Computed values

When AgF (Fm-3m) is measured, the zone-centre LO phonon is 9.6 THz (NaCl structure).
Task: estimate the DFT (LDA) result for rock-salt silver monofluoride [Fm-3m] (remark: the same as its TO mode, since it is a metal in this method).
Answer: longitudinal-optical (LO) phonon frequency at the Brillouin zone center 211 cm^-1

Task: estimate the r²SCAN+D4 result for lithium metagermanate [Cmc2_1] (remark: the highest of several in any direction).
Answer: longitudinal-optical (LO) phonon frequency at the Brillouin zone center 908 cm^-1

Task: estimate the HSE06+D3 result for orthorhombic gadolinium orthoferrite (remark: the highest of several in any direction).
Answer: longitudinal-optical (LO) phonon frequency at the Brillouin zone center 667 cm^-1

Q: What does revPBE give for zero-dimensional perovskite tetracesium lead hexabromide [R-3c] (remark: the highest of several in any direction)?
A: The longitudinal-optical (LO) phonon frequency at the Brillouin zone center is 112 cm^-1.

Q: What does revPBE+D3 give for cesium hexafluorohafnate [P-3m1] (remark: the highest of several in any direction)?
A: The longitudinal-optical (LO) phonon frequency at the Brillouin zone center is 501 cm^-1.

Experimentally, CdS (P63mc) has a zone-centre LO phonon of 306 cm⁻¹ (wurtzite, A1).
Task: estimate the revPBE+D3 result for wurtzite cadmium(II) sulfide (remark: the highest of several in any direction).
Answer: longitudinal-optical (LO) phonon frequency at the Brillouin zone center 296 cm^-1

Q: What does RPBE give for M-type hexaferrite strontium ferrite (remark: the highest of several in any direction)?
A: The longitudinal-optical (LO) phonon frequency at the Brillouin zone center is 575 cm^-1.

In the lab, EuF2 (Fm-3m) shows a zone-centre LO phonon of 347 cm⁻¹ (fluorite, 298 K).
Task: estimate the rVV10 result for EuF2 [Fm-3m] (remark: the same as its TO mode, since it is a metal in this method).
Answer: longitudinal-optical (LO) phonon frequency at the Brillouin zone center 180 cm^-1

Task: estimate the r²SCAN+D4 result for delafossite cuprous ferrite [R-3m] (remark: the highest of several in any direction; with HSE06's ε∞).
Answer: longitudinal-optical (LO) phonon frequency at the Brillouin zone center 713 cm^-1

In experiments on YbS (Fm-3m), the zone-centre LO phonon is 272 cm⁻¹ (IR).
Task: estimate the SCAN result for rock-salt ytterbium monosulfide (remark: the same as its TO mode, since it is a metal in this method).
Answer: longitudinal-optical (LO) phonon frequency at the Brillouin zone center 232 cm^-1

Q: What does hybrid DFT (HSE06) give for pyrochlore yttrium dititanate (remark: the highest of several)?
A: The longitudinal-optical (LO) phonon frequency at the Brillouin zone center is 748 cm^-1.

Task: estimate the PBE+D3 result for powellite (calcium molybdate) (remark: the highest of several in any direction).
Answer: longitudinal-optical (LO) phonon frequency at the Brillouin zone center 892 cm^-1